Calculated properties

[r2SCAN] amorphous InGaZnO4 (cooled at 3 K/ps), Zn atom (bonded to 4 O; 3.24 Å from the defect) at interstitial H (charge +1; as a hydroxyl; nearest metals Ga at 2.3 Å, Zn at 2.4 Å, Zn at 2.5 Å, Ga at 2.6 Å and Zn at 3.2 Å) (remark: such values missed their lab check; a learned potential made the glass): quadrupole coupling C_Q of ⁶⁷Zn = 15.0 MHz, field-gradient asymmetry η = 0.73
[LAK on r2SCAN geometries] amorphous gallium-zinc oxide (1:5 Ga:Zn), Zn atom (bonded to 4 O; 2.27 Å from the defect) at an O vacancy (charge +2; the missing O was bonded to 4 Zn; nearest metals Zn at 2.1 Å, Zn at 2.3 Å, Zn at 2.3 Å, Zn at 2.4 Å and Zn at 2.9 Å) (remark: such values missed their lab check; a learned potential made the glass): quadrupole coupling C_Q of ⁶⁷Zn = -28.4 MHz
[r2SCAN] amorphous In-Ga-Zn-O (In:Ga:Zn = 5:1:3), Zn atom (bonded to 4 O at 1.90 to 2.02 Å), non-defective cell, melt-quench realization 3 (remark: such values missed their lab check; a learned potential made the glass): quadrupole coupling C_Q of ⁶⁷Zn = 22.5 MHz, field-gradient asymmetry η = 0.26
[LAK on r2SCAN geometries] amorphous In-Ga-Zn-O (In:Ga:Zn = 2:1:2), Zn atom (bonded to 4 O at 1.88 to 1.97 Å), non-defective cell, melt-quench realization 2 (remark: such values missed their lab check; a learned potential made the glass): quadrupole coupling C_Q of ⁶⁷Zn = -16.0 MHz
[HSE06 on r2SCAN geometries] amorphous indium-zinc oxide (1:3 In:Zn), Zn atom (bonded to 4 O at 1.93 to 2.06 Å), non-defective cell, melt-quench realization 2 (remark: such values missed their lab check; a learned potential made the glass): quadrupole coupling C_Q of ⁶⁷Zn = 12.9 MHz
[r2SCAN] amorphous indium-zinc oxide (1:5 In:Zn), Zn atom (bonded to 4 O; 3.61 Å from the defect) at an O vacancy holding one H (charge -1; as H on metal; the missing O was bonded to 3 In; nearest metals In at 2.1 Å, In at 2.1 Å, In at 2.3 Å, In at 3.5 Å and Zn at 3.5 Å) (remark: such values missed their lab check; a learned potential made the glass; it may ionize in a larger cell; metals trap two of the electrons, and in HSE06 such forms are almost never as stable as charge +1): quadrupole coupling C_Q of ⁶⁷Zn = 16.0 MHz, field-gradient asymmetry η = 0.48
[HSE06 on r2SCAN geometries] amorphous In-Ga-Zn-O (In:Ga:Zn = 1:3:6), Zn atom (bonded to 4 O; 2.79 Å from the defect) at interstitial H (charge -1; as H on metal; nearest metals Zn at 1.6 Å, Ga at 2.4 Å, Zn at 2.8 Å, Zn at 2.9 Å and Zn at 3.0 Å) (remark: such values missed their lab check; a learned potential made the glass; usually not the lowest form at this charge): quadrupole coupling C_Q of ⁶⁷Zn = 28.2 MHz
[r2SCAN] amorphous Ga-Zn oxide (Ga:Zn = 1:2), Zn atom (bonded to 4 O; 3.93 Å from the defect) at interstitial H (charge +1; as a hydroxyl; nearest metals Ga at 2.4 Å, Zn at 2.4 Å, Zn at 2.4 Å, Zn at 2.7 Å and Zn at 2.9 Å) (remark: such values missed their lab check; a learned potential made the glass; includes a lasting rearrangement of the glass): quadrupole coupling C_Q of ⁶⁷Zn = -26.0 MHz, field-gradient asymmetry η = 0.59